DFT results

When a Th self-interstitial in thorium oxyselenide (P4/nmm) (under the most favorable growth conditions for the defect) is calculated with r2SCAN with HSE06 band edges (remark: further charges may be stable), the formation energy with the Fermi level at midgap is 5.50 eV. We ran r2SCAN with HSE06 band edges on an O self-interstitial in Li4WO5 (lithium tungsten oxide) (P-1) (under the most favorable growth conditions for the defect) (remark: further charges may be stable) and found that its formation energy with the Fermi level at midgap is 3.17 eV. When a Bi vacancy in bismuth telluride iodide (P21/m) is calculated with r2SCAN+rVV10 with HSE06 band edges, the zero-phonon line (ZPL) for hole capture at q = -3 is 0.96 eV, the reorganization energy for hole capture by the q = -3 defect is 0.33 eV, the mean energy of the phonons coupled to hole capture by a centre of charge -3 is 8 meV, the HR factor S, lower limit (h⁺ capture, charge state -3) is 41.3, the classical activation energy for non-radiative capture of a hole by the defect with charge -3 is 0.29 eV and the luminescence peak if a centre of charge -3 captures a hole radiatively is 0.63 eV. When a substitutional Co impurity at the Zn site in Zn3In2Se6 (zinc indium selenide) (R3) (under the most favorable growth conditions for the defect) is calculated with r2SCAN+rVV10 with HSE06 band edges, the formation energy E_f of the defect with charge +1 for a Fermi level at the top of the valence band is 0.09 eV, the formation energy E_f of the defect with charge 0 for a Fermi level at the top of the valence band is 0.11 eV and the formation energy E_f of the defect with charge -1 for a Fermi level at the top of the valence band is 2.08 eV. When an In-on-Ca antisite defect in calcium indate (Fd-3m) is calculated with DD-RSH-CAM (remark: further charges may be stable), the (0/+) CTL above the VBM is 4.89 eV and the (0/+) CTL below the CBM is 0.05 eV. We ran r2SCAN on a self-trapped hole (STH) in cuspidine-type Pr4Ga2O9 and found that its stabilisation energy of the self-trapped state is 0.74 eV, its height of the level above the top of the valence band is 2.00 eV and its distortion energy E_dist is 1.26 eV. We ran r2SCAN on the (100) surface of La3Ru4Sn13 (Pm-3n) (ending in half a plane of Sn over La2Sn5) and found that its work function φ is 3.94 eV. When a substitutional N impurity at the O site in lanthanum niobate (I41/a) is calculated with r2SCAN with HSE06 band edges (remark: further charges may be stable), the (2+/3+) CTL above the VBM is 1.34 eV, the (2+/3+) CTL below the CBM is 4.44 eV, the (0/2+) CTL above the VBM is 1.91 eV, the (0/2+) CTL below the CBM is 3.87 eV, the (-/0) CTL above the VBM is 2.11 eV and the (-/0) CTL below the CBM is 3.67 eV. We ran r2SCAN+rVV10 with HSE06 band edges on a Te self-interstitial in Te2O3F2 (P-1) (remark: further charges may be stable) and found that its N_unpaired (q = -4) is 0.00. We ran r2SCAN with HSE06 band edges on a substitutional vanadium impurity at the Ge site in Be2Ge2AsP3 (C2) and found that its (-/0) CTL above the VBM is 0.63 eV and its (-/0) CTL below the CBM is 0.85 eV. We ran HSE06 on the (001) surface plane of Cu4In3AlSe8 (copper indium aluminum selenide) (P1) (Cu-terminated, with Se beneath, from the bulk band edges) and found that its E_vac − E_VBM is 5.71 eV. We ran r2SCAN+rVV10 with HSE06 band edges on Sn on As's site in chalcopyrite MgSnAs2 (I-42d) (in the growth that favours it most) and found that its formation energy with the Fermi level at midgap is 1.50 eV. We ran r2SCAN with HSE06 band edges on K on Ag's site in K2AgSb3O9 (Pn-3) (in the growth that favours it most) and found that its formation energy E_f of the defect with charge 0 for a Fermi level at the top of the valence band is 0.12 eV. We ran HSE06 on In migration by the interstitial mechanism in SnO2 (P42/mnm) (rutile, charge +3) and found that its migration barrier E_m in the [0 0 1] direction is 0.43 eV. We ran r2SCAN+rVV10 with HSE06 band edges on a substitutional I impurity at the Te site in pyrite-type magnesium ditelluride and found that its (0/+) CTL above the VBM is 0.48 eV, its (0/+) CTL below the CBM is 1.34 eV, its (-/0) CTL above the VBM is 1.16 eV and its (-/0) CTL below the CBM is 0.66 eV. When a substitutionally disordered alloy of SrZr0.75Hf0.25O3 (Pnma) is calculated with r2SCAN, the heat of formation is -3.61 eV per atom. We ran r2SCAN on a neutral La vacancy in α-lanthanum disulfide (La-rich) and found that its defect formation enthalpy ΔH_f is 8.67 eV. When a Se-on-Te antisite defect in Ba4In2Te2Se5 (P4/mbm) (under the most favorable growth conditions for the defect) is calculated with r2SCAN+rVV10 with HSE06 band edges (remark: further charges may be stable), the formation energy E_f of the defect with charge +1 for a Fermi level at the top of the valence band is -0.14 eV and the formation energy E_f of the defect with charge 0 for a Fermi level at the top of the valence band is 0.01 eV. When a substitutional Hf impurity at the Y site in YAG (yttrium aluminum garnet) is calculated with r2SCAN with HSE06 band edges (remark: further charges may be stable), the N_unpaired (q = +1) is 0.00 and the N_unpaired (q = 0) is 1. When a Se vacancy in Bi2Se2S (R3m) (Wyckoff position 3a (0, 0, 0.39)) is calculated with r2SCAN+rVV10 with HSE06 band edges (remark: further charges may be stable), the luminescence band width at room temperature for capture of a hole by the defect with charge 0 is 0.32 eV. We ran r2SCAN+rVV10 on the (201) surface plane of Sr3AlSb3 (strontium aluminum antimonide) (Cmce) (Sr-terminated, with Sb, Sr, Sb, Al, Sr, Sb and Sr beneath) and found that its direction-averaged surface stress (tensile positive) is 0.4 N/m. When a substitutional N impurity at the S site in BaTeS3 (Pnma) (on the 8d position, fractional coordinates 0.12, 0.51, 0.84) is calculated with r2SCAN+rVV10 with HSE06 band edges, the (2+/3+) CTL above the VBM is 0.13 eV, the (2+/3+) CTL below the CBM is 2.55 eV, the (-/0) CTL above the VBM is 1.08 eV and the (-/0) CTL below the CBM is 1.60 eV. When Ba on Rb's site in RbLiHfS3 (Cmcm) (in the growth that favours it most) is calculated with r2SCAN with HSE06 band edges (remark: further charges may be stable), the formation energy with the Fermi level at midgap is -0.72 eV. When the (010) surface plane of Sc3CuO (scandium copper oxide) (Cmcm) (terminated by a half layer of Sc, with 2 O beneath) is calculated with r2SCAN, the work function φ is 2.89 eV. When the (011) surface plane of C12H10N2O4SZn (C2/c) (terminated by H (out of CH3), with N (out of HNO), CH (out of C2H), C (out of C2H), H, HO (out of HNO), CH2 (out of CH3) and H beneath) is calculated with r2SCAN+rVV10, the γ_surf is 0.45 J m⁻². We ran r2SCAN on the (001) surface plane of orthorhombic La2TiO5 (O-terminated, with La beneath, from the bulk band edges) and found that its E_vac − E_VBM is 5.36 eV. We ran r2SCAN on the (110) surface plane of rock-salt yttrium monosulfide (terminated by a half layer of YS, with YS beneath) and found that its outward relaxation of surface Y atoms relative to the slab center is -0.31 Å and its outward relaxation of surface S atoms relative to the slab center is 0.07 Å. When a substitutional Co impurity at the Cu site in CuGa2AsS2 (I-4m2) is calculated with r2SCAN with HSE06 band edges (remark: further charges may be stable), the zero-phonon line (ZPL) for hole capture at q = 0 is 0.85 eV, the reorganization energy for hole capture by the q = 0 defect is 0.20 eV, the mean energy of the phonons coupled to hole capture by a centre of charge 0 is 23 meV, the HR factor S, lower limit (h⁺ capture, charge state 0) is 9.0, the classical activation energy for non-radiative capture of a hole by the defect with charge 0 is 0.51 eV and the luminescence peak if a centre of charge 0 captures a hole radiatively is 0.65 eV. When NiTi3S6 (R-3) is calculated with r2SCAN, the heat of formation is -1.40 eV per atom. When interstitial Cu in magnesite (MgCO3) (R-3c) is calculated with r2SCAN with HSE06 band edges, the luminescence band width at room temperature for capture of a hole by the defect with charge 0 is 0.98 eV. When a self-trapped electron in Rb2Pt3S4 (Fmmm) is calculated with r2SCAN+rVV10 (remark: no self-trapped carrier was found), the stabilisation energy of the self-trapped state is 0.00 eV. When a Ga self-interstitial in InGa3N4 (indium gallium nitride) (P3m1) (Δμ from equilibrium with the host's decomposition products) is calculated with r2SCAN with HSE06 band edges (remark: further charges may be stable), the formation energy E_f of the defect with charge +3 for a Fermi level at the top of the valence band is 1.90 eV, the formation energy E_f of the defect with charge +2 for a Fermi level at the top of the valence band is 3.72 eV and the formation energy E_f of the defect with charge +1 for a Fermi level at the top of the valence band is 5.14 eV.